We ran DFT-r2SCAN on CrNiIr [Imm2] and found that its largest sphere-integrated spin magnetic moment is 2.22 Bohr magnetons.
We ran DFT-r2SCAN on AlRhRuTa [#216] and found that its average atomic basin volume of tantalum from Bader analysis is 12.8 Å^3, its average atomic basin volume of ruthenium from Bader analysis is 20.2 Å^3, its average atomic basin volume of rhodium from Bader analysis is 19.4 Å^3 and its average atomic basin volume of aluminum from Bader analysis is 6.4 Å^3.
When C27H29NO6S [#1] is calculated with r2SCAN+rVV10, the mh* along b is 12 mₑ.
When ordered Li2Se0.5S0.5 [#123] is calculated with r2SCAN shifted to the HSE06 gap, the long-wavelength limit of the optical refractive index n∞ is 1.98, the high-frequency dielectric constant is 3.93, the RI at 589 nm is 2.04, the optical anisotropy Δn in the long-wavelength limit is 0.004, the birefringence at 589 nm is 0.004 and the Abbe number is 24.
We ran DFT-r2SCAN on Al11S16 [#115] and found that its density of states at the Fermi level is 0.11 per eV per atom.
When Li3PaPu2Te6 [#12] is calculated with r2SCAN+rVV10, the net magnetization is 1.00 Bohr magnetons per atom.
We ran DFT-r2SCAN on Al2YZn9 [#141] and found that its color coordinate L* is 88, its CIELAB a* is 0.00, its colour coordinate b* is -1 and its C*ab is 1.
We ran DFT-r2SCAN on the Mössbauer hyperfine parameters of 119Sn in IrMgSn [#129] and found that its isomeric shift of Sn referred to CaSnO3 or SnO2 is 1.75 mm/s, its quadrupolar splitting for Sn is 0.86 mm/s, its Vzz(Sn) is -10.4 ×10²¹ V/m² and its EFG asymmetry parameter η at the Sn site is 0.00.